1. orthorhombic GaIn2ScN4 (Cmmm, #65), +2.4% biaxial strain parallel to (001), zero out-of-plane strain: PBE ⟨dNN⟩ 2.250 Å, shortest In nearest-neighbour distance 2.301 Å, longest center-to-vertex distance in the In coordination polyhedron 2.346 Å
2. InVSe4 (Pmn21), +0.8% biaxial strain in the (001) plane: LDA (remark: doubtful: the average over energy may be far from the value at the Fermi level itself, and can even change the other way) D(E) averaged from about 0.4 eV below to about 0.4 eV above EF 0.583 states/eV per atom